DFT results

## CsLaS2 [No. 194]
r²SCAN+rVV10 results
theoretical band gap: 3.0 eV